Computed values

LiH in Fm-3m by SCAN -> calculated E$_g$ 3.60 eV
MgAl2ZrO6 in P4/mmm by SCAN (remark: doubtful: it includes the strain energy of another functional's geometry) -> ΔE$_f$ -3.04 eV atom⁻¹
ZrSi$_5$N$_8$ in Pm, no. 6 by GFN1-xTB (tight binding) -> cell volume per atom 12.0 A^3/atom
ordered In$_{0.5}$Al$_{0.5}$N in P3m1, no. 156, -1.5% uniaxial strain along [0001] by WC -> cell volume per atom 12.8 A^3/atom
TiAl$_2$SrO$_6$ in P4/mmm, no. 123 by LDA -> directionally averaged hole effective mass (harmonic mean) 0.608 m_e
PdPtNi$_2$ in C2/m, no. 12, -2% biaxial strain in the (001) plane by PBEsol -> cell volume per atom 12.6 A^3/atom
ZnCoSn$_2$S$_4$ in P4/mmm, no. 123 by PET-OMat-S (machine-learned potential) -> cell volume per atom 24.6 A^3/atom
PbSiGe$_2$ in P-4m2, no. 115 by PBEsol -> ΔE$_f$ 0.21 eV atom⁻¹
Nb5Si3 in P63/mcm, at 4 GPa by optB88-vdW -> density of electronic states g(E) within roughly 0.4 eV on either side of the Fermi level 0.696 states/eV per atom
PbGe$_4$Se$_2$Te$_3$ in I4mm, no. 107 by PET-OMat-S (machine-learned potential) -> ΔE$_f$ -0.16 eV atom⁻¹
ordered Zn$_{0.5}$Cd$_{0.5}$Ga$_2$O$_4$ in F-43m, no. 216, -4.5% biaxial strain in the (001) plane, other dimensions held by HSE06@PBE -> calculated minimum direct energy gap 4.141 eV
ordered GeS$_{0.5}$Se$_{0.5}$, freestanding sheet, -1% biaxial strain in its plane by HSE06@PBE -> conduction band minimum below the vacuum level 3.04 eV
V$_2$MnO$_6$ in C2/m, no. 12, at 12 GPa by PBE -> maximum spin magnetic moment on a single atom 4.042 μB
ordered Ga$_{0.75}$Al$_{0.25}$N in Pm, no. 6, at 16 GPa by GFN1-xTB (tight binding) -> cell volume per atom 11.3 A^3/atom
ordered Ga$_{0.5}$Al$_{2.5}$N$_2$As in P3m1, no. 156, +1.5% biaxial strain in the (0001) plane by PBE -> density of electronic states g(E) within roughly 0.4 eV on either side of the Fermi level 0.101 states/eV per atom, E$_{strain}$ 4.267 meV per atom, mean in-plane stress σ$_∥$ (positive = tensile) 3.051 GPa
antiferrodistortive TiSrO$_3$, +1.5% biaxial strain in the (001) plane by PBEsol -> E$_{strain}$ 5.051 meV per atom, mean in-plane stress σ$_∥$ (positive = tensile) 4.824 GPa